Simulation summary

| Crystal | Space group | Method | Formation energy per atom [eV atom⁻¹] |
|---|---|---|---|
| Cs₃Au₂Cl | P-3m1, No. 164 | r2SCAN | -0.98 |